Calculated properties

Q: What does r2SCAN-D4//ωB97X-D3(BJ) give for the gas-phase DEA reaction ZrFCl2 + e⁻ → ZrFCl⁻ + Cl (remark: not checked against measurements; a ground state's spin is unsure)?
A: The thermochemical threshold energy at 0 K is 4.39 eV.

Task: estimate the rev-vdW-DF2//r2SCAN+rVV10 result for atomic F adsorbed on α-cristobalite SiO2(101) with 4.9 Cl per nm² (coverage 0.61 per nm², reacted: on 1 Si, Cl came loose from the slab, and in the surface 1 Si-Cl bond opened) (remark: not checked against measurements; other products may be lower).
Answer: reactive adsorption energy from the gas (negative if exothermic) -2.53 eV

Q: What does ωB97M-V/SMD//B3LYP-D4 with no outer waters give for the aqueous conversion of [Co(C6H5O2)(H2O)4]⁺ (octahedral, quartet, ligand bound by 1 phenolic O and 1 phenolic OH, protonated at coordinated phenolic O) to [Co(C6H5O2)(H2O)5]⁺ (octahedral, quartet, ligand bound by 1 phenolic O, protonated at phenolic O) (balanced by liquid water; ligand, in any protonation state: catecholate) (remark: not checked against measurements)?
A: The standard Gibbs energy change at 25 °C is 3.9 kJ/mol.

Q: What does r2SCAN give for a Zn atom (neighbours O at 1.96, 1.97, 2.06 and 2.31 Å; H at 1.73 Å; nearest metal Zn at 2.67 Å; 1.73 Å from the defect) at interstitial H (charge 0; as H on metal; nearest metals Zn at 1.7 Å, Zn at 1.7 Å, Zn at 2.6 Å, Zn at 2.8 Å and Zn at 2.9 Å) in amorphous indium zinc oxide with an atomic In:Zn ratio of 1:5 (remark: a learned potential made the glass; this form is never the stable one in HSE06)?
A: The net s spin on the atom (in its PAW sphere) is -0.006 electrons, the net p spin on the atom (in its PAW sphere) is 0.010 electrons and the net d spin on the atom (in its PAW sphere) is 0.047 electrons.

Task: estimate the r2SCAN-D4//ωB97X-D3(BJ) result for gaseous c-C4F8 (name: octafluorocyclobutane) (remark: not checked against measurements).
Answer: anion vertical detachment energy 2.01 eV

Task: estimate the PBE0-D3(BJ)//ωB97X-D3(BJ) result for the gas-phase dissociative electron attachment e⁻ + MoCl3(OMe) → MoCl3 + OCH3⁻ (remark: not checked against measurements).
Answer: thermochemical threshold energy at 0 K 1.78 eV

Q: What does rev-vdW-DF2 give for H substituting for S in free-standing monolayer 1T-HfS2?
A: The most stable charge with Fermi level in mid gap is 1 e.

Q: What does transition-state theory on rev-vdW-DF2//r2SCAN+rVV10 give for the reaction Hf(NMe2)4 → Hf(NMe2)3* + NMe2* (Hf(NMe2)4 = tetrakis(dimethylamido)hafnium) at a full inhibitor layer of butanethiol (bound by BuSH → C4H9S* + H*; 5.1 per nm²) on bare C54-TiSi2(001) (1.57 nm² cell, gas at 10 Pa) (remark: not checked against measurements; a surface atom is drawn up, over an unknown barrier; from a constrained structure, not a true saddle; includes a rearrangement of the surface; other bonds change too; the final products' energy is unknown; the inhibitors move aside, over an unknown barrier; the slab has a lower form; with estimated vibrations)?
A: The log10 of the net rate per site in s⁻¹, ignoring competing reactions (150 °C) is -46.8, the log10 of the net rate per site in s⁻¹, ignoring competing reactions (250 °C) is -39.3 and the log10 of the net rate per site in s⁻¹, ignoring competing reactions (350 °C) is -34.1.

Task: estimate the transition-state theory on optB88-vdW//r2SCAN+rVV10 result for the reaction HfCp(NMe2)3 → C11H22HfN3* + H* (by C-H scission; HfCp(NMe2)3 = (cyclopentadienyl)tris(dimethylamido)hafnium) at a full inhibitor layer of pivalic acid (bound by tBuCOOH → C5H9O2* + ½ H2; 3.8 per nm²) on clean Ru(0001) (1.57 nm² cell, gas at 10 Pa) (remark: not checked against measurements; a product has no bond to the surface, and might desorb; with estimated vibrations).
Answer: log10 of the reverse rate constant in s⁻¹ (250 °C) 0.4

Q: What does r2SCAN+rVV10 give for monoclinic (P21/c) Hf0.5Zr0.5O2 with Sc on 6.25% of the cation sites and W on 3.12% of the cation sites (stress-free, one quasi-random Zr15Hf14Sc2WO64 cell)?
A: The effective coordination number of W is 6.3, the mean bond length of W is 1.968 Å, the effective coordination number of O is 3.4 and the mean bond length of O is 2.126 Å.

Task: estimate the r2SCAN ΔSCF on r2SCAN+rVV10 geometries result for a surface Al atom (bonded to 8 Al, and to Mo of the adsorbate; 0.1 Å above the adsorbate-free surface's top heavy atom) beside the adsorbed product of the step MoCl4* → MoCl3* + Cl* (earlier: MoCl5 dissociates at its bond to Cl) on bare Al(111) (coverage 0.91 per nm²) (remark: its lab check passed, but had no case like this; the product may have lower forms).
Answer: core-level Al 2p3/2 binding energy (from the Fermi level, calibrated to one measured line) 72.24 eV, core-level Al 2p3/2 binding-energy shift (relative to the substrate's own line) -0.41 eV, initial-state part of the Al 2p3/2 shift (relative to the substrate's own line) -0.47 eV and final-state (screening) part of the Al 2p3/2 shift (relative to the substrate's own line) 0.06 eV

Q: What does RPBE on rescaled PBEsol geometries give for the step along [1-11] on the (110) surface of W (Im-3m) (unreconstructed, one layer high, from the vicinal (6 5 -1) surface with terraces 14.2 Å wide) (remark: such dipoles came out smaller than the few measured ones)?
A: The step dipole moment per period (positive if it lowers the work function) is 0.152 D.

Q: What does scalar-relativistic ωB97M-V give for an isolated neutral C–Ar atom pair (lowest electronic state found, relative to the separate atoms) (remark: not checked against measurements)?
A: The interaction energy (0.1 Å apart) is 8156.3 eV, the interaction energy (0.125 Å apart) is 5743.0 eV, the interaction energy (0.15 Å apart) is 4260.3 eV, the interaction energy (0.2 Å apart) is 2574.9 eV, the interaction energy (0.25 Å apart) is 1656.9 eV and the interaction energy (0.3 Å apart) is 1107.4 eV.

Q: What does B3LYP-D4/C-PCM with 12 explicit outer waters give for [Bi(NO3)(H2O)7]²⁺(aq) (square antiprismatic, singlet, ligand bound by 1 O; ligand, in any protonation state: nitrate) (remark: a species often fell apart among outer waters)?
A: The mean bond length from Bi to the ligand's O is 2.885 Å, the mean bond length from Bi to water is 2.510 Å, the number of hydrogen bonds donated to the outer waters is 12 and the number of hydrogen bonds accepted from the outer waters is 8.

Q: What does LDA give for polar orthorhombic HfO2 (space group Pca2_1) with 3.12% of the cations replaced by Sc and 3.12% by Nb (stress-free, one quasi-random Hf30ScNbO64 cell) (remark: not checked against measurements)?
A: The lattice constant a is 5.178 Å, the lattice constant b is 4.971 Å and the lattice constant c is 4.993 Å.

Q: What does r2SCAN give for the point defect Re_Si in beta-silicon nitride (net spin 0 μB at charge -1 and 1 μB at charge -2, in a metastable form at charge -2) (remark: one charge is never the lowest (negative U))?
A: The mass-weighted displacement ΔQ between the charge states (-1/-2) is 3.85 amu^½ Å and the largest displacement of an atom between the charge states (-1/-2) is 0.26 Å.

Task: estimate the ωB97M-V/C-PCM//B3LYP-D4 result for Si-O bond breaking by HF2⁻(aq) in SiO2 modeled as a Si(OSiH3)3-OH cluster (3 further explicit waters, etchant at 1 mol/L, associative path) (remark: this method missed its lab check; the change with temperature is unreliable).
Answer: log10 of the Eyring rate per bond in s⁻¹ (80 °C, 1 mol/L of etchant) 3.4

Task: estimate the PBEsol on HSE06 geometries result for Vac_Al–Cl_O in sapphire (aluminium oxide) (charge +1, spin 1/2, about C1 symmetry, nucleus: Al with 6 O at 1.81 to 2.01 Å, 1.92 Å from the atom with the most spin) (remark: the ground state is unsure).
Answer: quadrupole coupling eQVzz/h of ²⁷Al -5.31 MHz and net spin on the atom (in its Voronoi cell) -0.003 electrons

Q: What does ωB97M-V//ωB97X-D3(BJ) give for the reaction FeF2⁺(g) → FeF(g) + F⁺(g) (remark: not checked against measurements; a ground state's spin is unsure)?
A: The dissociation energy at 0 K is 12.28 eV.

Q: What does harmonic transition-state theory on r2SCAN+rVV10//rev-vdW-DF2 give for the reaction Al(iPr-amd)(CH3)2* → Al(iPr-amd)(CH3)* + CH3* on Cu(111) (iPr-amd: N,N'-diisopropylacetamidinate) (remark: the same calculation in rev-vdW-DF2 missed its lab check on barriers)?
A: The log10 of the forward rate constant in s⁻¹ (200 °C) is 4.8, the log10 of the forward rate constant in s⁻¹ (300 °C) is 5.8, the log10 of the forward rate constant in s⁻¹ (400 °C) is 6.6, the log10 of the backward rate constant in s⁻¹ (300 °C, per site at unit coverages) is 3.8 and the log10 of the reaction probability per collision from the gas (300 °C) is -2.2.

Q: What does scalar-relativistic LDA give for an isolated pair of neutral Li and Nb atoms (lowest electronic state found, spin-unrestricted) (remark: unlike r2SCAN's)?
A: The net number of unpaired spins (0.125 Å apart) is 2, the net number of unpaired spins (0.15 Å apart) is 2, the net number of unpaired spins (0.2 Å apart) is 2, the net number of unpaired spins (0.25 Å apart) is 2, the net number of unpaired spins (0.45 Å apart) is 0.00 and the net number of unpaired spins (0.5 Å apart) is 0.00.

Q: What does LAK on r2SCAN geometries give for zinc-blende SiC (3C, F-43m) with 3.7% Bi substitution on the Si sublattice (1.8×10²¹ dopants/cm³) (periodic array of neutral dopants, at the undoped r2SCAN lattice, no spin-orbit coupling) (remark: not checked against measurements)?
A: The number of free electrons per dopant is 1.

Q: What does DD-PBE0 on r2SCAN geometries give for an interstitial copper impurity in amorphous hydrogenated carbon (a-C:H, 36% H) (charge 0, mean over cells' lowest sites) (remark: not checked against measurements; the glass is a bond-switching model; the glass settled further in some cells)?
A: The solution energy (against a free Cu atom) is -1.31 eV.

Task: estimate the r2SCAN+rVV10 + transition-state theory with a kT/h prefactor result for an O vacancy near the interface of SiO2 on relaxed Si0.25Ge0.75(001) (0.1 Å into the Si0.25Ge0.75 from interface 1, total charge 0, reaction: Si-Si + H2 → Si-H + H-Si) (remark: one path at one site in one model; the reactants have a lower arrangement; not checked against measurements).
Answer: log10 of the zero-point-corrected forward rate per second (at 125 °C) -5.1 and log10 of the zero-point-corrected forward rate per second (at 400 °C) 2.5

Task: estimate the HSE06 result for interstitial-type H defect near the boundary of non-crystalline HfO2 on non-crystalline SiO2 (2.5 Å into the amorphous SiO2 from interface 2, bonded to 1 O at charge +1, bonded to 1 Si at charge -1) (remark: one site in one model; a metastable level; includes a wider rearrangement of the stack; the H stays a proton, with its electrons on the stack's own atoms; this method missed its lab check; includes rebonding).
Answer: vertical level above valence band of amorphous HfO2 (charge 0 to +1) 0.51 eV, relaxation energy after the vertical transition (charge 0 to +1) 4.44 eV and mass-weighted displacement ΔQ between the charge states (+1/0) 19.4 amu^½ Å

Q: What does LAK on r2SCAN geometries give for an O atom (bonded to 4 In; 3.25 Å from the defect) at an O vacancy (charge 0; the missing O was bonded to 3 In; nearest metals In at 1.5 Å, In at 1.8 Å, In at 3.0 Å, In at 3.6 Å and In at 3.7 Å) in amorphous-phase In2O3 (remark: such values missed their lab check; a learned potential made the glass; the sign means little, as η is near 1)?
A: The quadrupole coupling C_Q of ¹⁷O is 2.26 MHz.

Q: What does RPBE + transition-state theory with a kT/h prefactor give for non-defect In-O bond near the interface of a-In3GaZn2O8 covered by a-HfO2 (2.3 Å into the amorphous In3GaZn2O8 from interface 1, total charge 0, reaction: among the atoms of In-O + HF, a step that breaks O-H and forms O-H) (remark: one path at one site in one model; a more direct path may be much lower; not checked against measurements)?
A: The log10 of the zero-point-corrected forward rate per second (at 125 °C) is -4.6, the log10 of the zero-point-corrected forward rate per second (at 400 °C) is 2.8, the log10 of the zero-point-corrected reverse rate per second (at 125 °C) is -0.1 and the log10 of the zero-point-corrected reverse rate per second (at 400 °C) is 5.4.

Task: estimate the harmonic transition-state theory on r2SCAN+rVV10//rev-vdW-DF2 result for dissociation of adsorbed HCHO into adsorbed HCO and an adsorbed H atom on Si-terminated MnP-type RhSi(011) (axes b < a < c) (remark: the same calculation in rev-vdW-DF2 missed its lab check on barriers).
Answer: log10 of the forward rate constant in s⁻¹ (200 °C) 3.8, log10 of the forward rate constant in s⁻¹ (300 °C) 5.4, log10 of the forward rate constant in s⁻¹ (400 °C) 6.5, log10 of the backward rate constant in s⁻¹ (300 °C, per site at unit coverages) 8.4 and log10 of the reaction probability per collision from the gas (300 °C) 0.0

Task: estimate the r2SCAN result for the point defect Zn_C in titanium monocarbide (TiC) (Fm-3m, cubic) (rich limits set by the pure elements or spontaneous vacancies, ignoring other compounds) (remark: not checked against measurements).
Answer: solution energy (Ti-rich, Zn from bulk Zn) 2.79 eV and solution energy (C-rich, Zn from bulk Zn) 3.60 eV

Task: estimate the LAK + Landauer transport result for the asymmetric 90° grain boundary (1 -1 0)/(0 0 -1) in D023 Al3Zr (remark: the same calculation in r2SCAN missed its lab check on pure metals' clean boundaries; a form of nearly equal energy has another resistance).
Answer: specific resistance 3.67 fΩ m², mean electron reflection probability (incident from the (1 -1 0) grain) 64.1 %, mean electron reflection probability (incident from the (0 0 -1) grain) 48.0 % and Landauer conductance per area 0.1527 ×10¹⁵ S/m²

Q: What does scalar-relativistic MP2 give for an isolated pair of neutral Rb and Sr atoms (lowest electronic state found, classical scattering by the repulsive part of the potential, by centre-of-mass energy) (remark: not checked against measurements)?
A: The momentum-transfer cross section (at 100 eV) is 5.37 Å², the momentum-transfer cross section (at 300 eV) is 3.13 Å², the momentum-transfer cross section (at 1000 eV) is 1.58 Å² and the momentum-transfer cross section (at 3000 eV) is 0.823 Å².

Q: What does RPBE//rev-vdW-DF2 give for atomic H adsorbed on Mo(110) precovered with 1.8 CH2CHCH2 per nm² (1.12 nm² cell) (remark: the same calculation in rev-vdW-DF2 missed its lab check on clean surfaces)?
A: The formation energy (against H2(g)) is -0.63 eV and the change in adsorption energy from the clean surface (positive if weaker) is -0.05 eV.